ZnHgS2 (P-4m2) by DFT (PBE) (remark: doubtful: it includes the strain energy of another functional's geometry) => enthalpy of mixing ΔH_mix from the F-43m end members ZnS and HgS 22.98 meV atom⁻¹